formula; system; theory; remark; result
non-crystalline InGaZnO4 formed by cooling at 270 kelvin per picosecond; "O atom (bonded to 1 Ga and 2 Zn; to 2 Ga and 2 Zn without the defect; 3.16 Å from the defect) at an O vacancy (charge +2; the missing O was bonded to 1 In, 1 Ga and 1 Zn; nearest metals Zn at 2.1 Å, In at 2.5 Å, Ga at 3.0 Å, Ga at 3.1 Å and Ga at 3.5 Å)"; r²SCAN; "not checked against measurements; a learned potential made the glass; without the cell's charged background, about 0.2 eV higher per unit of positive charge; with the core hole its sign may differ"; "O 1s binding energy shift in the initial-state approximation, relative to the O mean in the pristine film -0.34 eV; initial-state ΔBE(O 1s) vs. the same atom without the defect -0.27 eV"
InP (space group F-43m) doped with 3.1×10²⁰ cm⁻³ Te occupying 1.56% of the P sublattice; periodic doping, neutral charge state, lattice vectors held at pristine r2SCAN+rVV10 values, SOC off; r²SCAN; not checked against measurements; "doped-to-undoped band velocity ratio at the Fermi surface, corrected for supercell band folding 1; Bloch spectral weight of the unfolded band at the Fermi level E_F 99 %; proportion of the band's wavefunction weight on Te sites at E = E_F 0.7 %; contribution of the replaced host atom to the band at the Fermi surface before doping 0.6 %"
thermal Mo ALD on Mo(321) using sequential pulses of CpMo(CO)2(allyl), O3 and H2; doses: 10 Pa for 2 s then 100 Pa for 10 s then 100 Pa for 10 s, with 5 s purges; a mean-field microkinetic model on optB88-vdW//rev-vdW-DF2 (worse than guessing on published processes); "this model missed its lab check; every site acts as a step edge in the model; the precursor already loosens a ligand as it lands; the model has no sink for the precursor's carbon, so any that stays limits growth; saturation is unsure, as dense layers rebuild the surface; self-limited growth"; "net Mo gain per ALD cycle at a substrate temperature of 300 °C 2.8 atoms/nm²; net Mo gain per ALD cycle at a substrate temperature of 400 °C 2.4 atoms/nm²"
the reactant complex of the gas-phase abstraction Ir(acac)(CO)2 + Cl → Ir(CH3C(O)CHC(CH2)O)(CO)2 + HCl; "doublet; acac: acetylacetonate"; ωB97X-D3(BJ); -; "S − ΣS(free reactants) at 298 K, 1 bar -118.0 J/(mol K); length of the additional Ir-Cl bond between the two reactants 2.44 Å; Ir-Cl Mayer bond order (extra bond between the reactants) 0.74; overall charge on the first reactant's atoms by Hirshfeld (stockholder) partitioning 0.35 e; net spin population on the first reactant fragment 0.75"